We ran r2SCAN+rVV10 on monoclinic (P21/c) HfO2 with Gd on 6.25% of the cation sites and compensating vacancies on 1.56% of the O sites (clamped to the polar phase's (001) plane at 0% biaxial strain, in its own lowest orientation, one quasi-random Hf30Gd2O63 cell) and found that its volume per cation site is 34.55 Å³ and its mean in-plane stress (positive if tensile) is -1.2 GPa.
We ran DFT-HSE06 on Ta on Si's site in 4H-SiC [P63mc] (on the quasi-cubic site of Si, net spin 0 μB at charge +1 and 1 μB at charge 0) and found that its transition level above valence band (+1/0) is 2.51 eV and its transition level below conduction band (+1/0) is 0.63 eV.
When BrF3 adsorbed on hydroxylated α-Al2O3(0001), with 15.3 bridging OH per nm² (coverage 0.73 per nm², intact) is calculated with r2SCAN+rVV10, the net Bader charge on the adsorbate is -0.25 e and the vacuum level shift on adsorption is 0.98 eV.
We ran PBEsol ΔSCF on HSE06 geometries on an O atom (bonded to 2 Si at 1.67 Å and 1 Na at 2.37 Å; bonded to the added Na; 4.3 Å into the amorphous SiO2 from the interface) at interstitial Na (charge +1; 2.9 Å into the amorphous SiO2 from the interface) in a stack of SiO2 on Si3N4 (remark: atoms' shifts narrowly missed their lab check; one small model of the interface) and found that its core-level O 1s binding-energy shift (relative to the same atom without the defect) is 1.04 eV, its initial-state part of the O 1s shift (relative to the same atom without the defect) is 1.13 eV and its final-state (screening) part of the O 1s shift (relative to the same atom without the defect) is -0.09 eV.
When an isolated pair of neutral Si and Zn atoms (lowest electronic state found, spin-unrestricted) is calculated with scalar-relativistic Hartree-Fock (remark: unlike r2SCAN's), the net number of unpaired spins (0.2 Å apart) is 2 and the net number of unpaired spins (0.7 Å apart) is 2.
When interstitial molecular O2 in amorphous indium zinc oxide (In:Zn = 1:2) is calculated with DD-PBE0 (remark: a learned potential made the glass; not checked against measurements, and a related check on crystals missed), the standard deviation over sites beside voids of the transition level (0/-2) is 0.11 eV, the standard deviation over sites beside voids of the transition level (0/-1) is 0.17 eV and the standard deviation over sites beside voids of the transition level (-1/-2) is 0.29 eV.
When orthorhombic Pt2Al [Pnma, #62] (crystal structure from r2SCAN, cell edges b, a, c in order of increasing length) is calculated with r2SCAN with spin–orbit coupling, the mean Fermi velocity is 4.96 ×10⁵ m/s.
We ran scalar-relativistic ωB97M-V on the V–Sb pair (neutral atoms, isolated) (energies in the center-of-mass system, collision at zero impact parameter, lowest state found) (remark: not checked against measurements) and found that its distance of closest approach (at 1000 eV) is 0.611 Å and its distance of closest approach (at 3000 eV) is 0.4279 Å.
We ran PBEsol ΔSCF on r2SCAN geometries on O on N's site next to P on Si's site in β-Si3N4 [P63/m] (charge -2, on the N site with 3 Si at 1.73 Å, atom: P with 2 N at 1.79 to 1.80 Å and 1 Si at 2.22 Å, part of the defect) (remark: such values missed their lab check, which had only other elements) and found that its core-level P 2p binding-energy shift (relative to P on Si's site at charge +1) is -6.13 eV.
We ran PBEsol ΔSCF on r2SCAN+rVV10 geometries on a surface Ru atom (bonded to H, 6 Al and 4 Ru, and to As of the adsorbate; 0.1 Å above the adsorbate-free surface's top heavy atom; one of 2 alike) beside reacted AsH3 (split into AsH (on Al and Ru) and 2 × H (on Ru)) on bare RuAl(110) (coverage 1.00 per nm²) (remark: its lab check passed, but had no case like this; other products may be lower) and found that its core-level Ru 3d5/2 binding-energy shift (relative to the substrate's own line) is 0.31 eV.
We ran DFT-HSE06 on interstitial O near the interface of HfO2/SiO2 on Si(001) (0.6 Å into the Si from interface 1, the upper (001) face of Si against SiO2, bonded to 2 Si at charge 0, bonded to 2 Si at charge -2) (remark: one site in one model) and found that its net spin moment (charge state -2) is 0.00 μB, its length of the O atom's shortest bond, to Si (charge state -2) is 1.701 Å and its intrinsic atomic orbital (IAO) charge of the O atom (charge state -2) is -0.96 e.
When an adatom of S on free-standing monolayer TiS3 is calculated with rev-vdW-DF2 (remark: depends on the cell's size; not checked against measurements), the binding energy of the free neutral atom to the sheet (positive if bound) is 2.10 eV.
We ran DFT (LDA) on Ni-doped tetragonal (P42/nmc) HfO2 with Ni on 3.12% of cation sites and compensating vacancies on 1.56% of O sites (zero external stress, random alloy modelled by one Hf31NiO63 SQS) (remark: not checked against measurements; the tetragonal cell is distorted, and is tetragonal only on average) and found that its shortest edge of the pseudocubic cell is 5.009 Å, its middle edge of the pseudocubic cell is 5.011 Å and its longest edge of the pseudocubic cell is 5.095 Å.
We ran scalar-relativistic r2SCAN on an isolated pair of neutral Fe and Sn atoms (lowest electronic state found) and found that its energy of the next electron configuration found above the lowest (1.6 Å apart) is 0.17 eV, its energy of the next electron configuration found above the lowest (1.8 Å apart) is 0.11 eV, its energy of the next electron configuration found above the lowest (2 Å apart) is 0.14 eV and its energy of the next electron configuration found above the lowest (2.2 Å apart) is 0.11 eV.
We ran r2SCAN-D4//ωB97X-D3(BJ) on the gas-phase dissociation GaMe3(NMe3) → GaMe3 + NMe3 (remark: not checked against measurements) and found that its bond dissociation energy at 0 K is 0.88 eV.
When the bond scission of adsorbed SiH2I2 that gives SiH2I* and I* on copper (111) is calculated with RPBE//rev-vdW-DF2 (remark: not checked against measurements; an adsorbate has partly split), the reaction energy (each species adsorbed separately) is -0.11 eV.